According to PBEsol, a neutral Ag vacancy in LaAgO2 in P63/mmc (32-atom cell, from the pure elements) (remark: doubtful: it includes the strain energy of another functional's geometry) has a defect formation energy of 1.76 eV.